Calculated properties

formula  space group  case  method  root-mean-square displacement of Zn along one axis at 298 K by r2SCAN+U [Å]
ZnPt3O6  Cmmm  element: Zn  r²SCAN+U, harmonic  0.091